r2SCAN run on YLuHf4C3N3 in #10 finished: ΔE_f = -1.56 eV atom⁻¹
MS-PBEl run on W4TeS7 in Pm (remark: doubtful: it includes the strain energy of another functional's geometry) finished: ΔE_f = -0.47 eV atom⁻¹
r²SCAN+D3(BJ)-ATM run on LiLuTe2 in #164 finished: ΔE_f = -1.48 eV atom⁻¹
PET-MAD-S 1.6+D3(BJ) (machine-learned potential) run on NaLi2AgI4 in #121 finished: ΔE_f = -1.29 eV atom⁻¹
r2SCAN run on RhSnTe in #14 finished: ΔE_f = -0.53 eV atom⁻¹
MS0 run on CsAsH in #12 (remark: doubtful: it includes the strain energy of another functional's geometry) finished: ΔE_f = -0.40 eV atom⁻¹
r2SCAN run on Li2LaSbO4 in #74 finished: ΔE_f = -2.29 eV atom⁻¹
LDA run on hexagonal BaFeO3 (remark: doubtful: it includes the strain energy of another functional's geometry) finished: ΔE_f = -2.36 eV atom⁻¹
vdW-DF2 run on ordered Mg0.75Zn0.25Au in #123 (remark: doubtful: it includes the strain energy of another functional's geometry) finished: ΔE_f = -0.48 eV atom⁻¹
BEEF-vdW run on La2Cd3Ga2 in #12 (remark: doubtful: it includes the strain energy of another functional's geometry) finished: ΔE_f = -0.40 eV atom⁻¹
HSE06 run on CsSnSe3 in #2 finished: ΔE_f = -0.78 eV atom⁻¹
r2SCAN run on BaRh2Zn2 in #139 finished: ΔE_f = -0.32 eV atom⁻¹
PBEsol run on SrAg2S2 in P-3m1 finished: ΔE_f = -0.91 eV atom⁻¹
r2SCAN run on MnFe2Ga in #71 (remark: doubtful: it includes the strain energy of another functional's geometry) finished: ΔE_f = 0.01 eV atom⁻¹
r2SCAN run on ordered Cu2HgGeTe1.5S2.5 in #6 finished: ΔE_f = -0.25 eV atom⁻¹
PET-MAD-S 1.6 (machine-learned potential) run on Ca4Ag2CN in #38 finished: ΔE_f = -0.25 eV atom⁻¹
MACE-MPA-0 (machine-learned potential) run on TaVCo in #46 finished: ΔE_f = -0.17 eV atom⁻¹
r2SCAN run on ordered PbSnSe0.25S1.25Te0.5 in #42 finished: ΔE_f = -0.46 eV atom⁻¹
r2SCAN run on BaPb3Ca4Te8 in #139 finished: ΔE_f = -1.39 eV atom⁻¹
HSE06 run on ordered RuSi0.125Ge0.875 in #146 finished: ΔE_f = -0.50 eV atom⁻¹
r2SCAN run on Ta4Se5S3 in Cm (remark: doubtful: it includes the strain energy of another functional's geometry) finished: ΔE_f = -1.00 eV atom⁻¹
r2SCAN run on Cs2CdNiF6 in #225 (remark: not the ground state) finished: ΔE_f = -2.65 eV atom⁻¹
optB88-vdW run on ordered AuAl0.5Ga0.5S2 in #23 finished: ΔE_f = -0.71 eV atom⁻¹
LDA run on In4Al3N7 in #119 (remark: doubtful: it includes the strain energy of another functional's geometry) finished: ΔE_f = -0.78 eV atom⁻¹
optB86b-vdW run on BaNiSn in P213 (remark: doubtful: it includes the strain energy of another functional's geometry) finished: ΔE_f = -0.51 eV atom⁻¹
MACE-MPA-0+D3(BJ) (machine-learned potential) run on BaSrSi in #216 finished: ΔE_f = -0.31 eV atom⁻¹
PBEsol run on BiSb3Te6 in #11 finished: ΔE_f = -0.10 eV atom⁻¹
PBEsol run on Sr4Ca3 in #139 finished: ΔE_f = 0.02 eV atom⁻¹
WC run on RbLiBr2 in P4/nmm (remark: doubtful: it includes the strain energy of another functional's geometry) finished: ΔE_f = -1.75 eV atom⁻¹
PBEsol run on Ti3Pt2NiSi3 in #156 finished: ΔE_f = -0.91 eV atom⁻¹
r²SCAN+D3(BJ) run on CuRuBr6 in C2/m, sheet, 1 layer finished: ΔE_f = -0.49 eV atom⁻¹
HSE06 run on Pd2Cu7 in #162 (remark: doubtful: it includes the strain energy of another functional's geometry) finished: ΔE_f = -0.09 eV atom⁻¹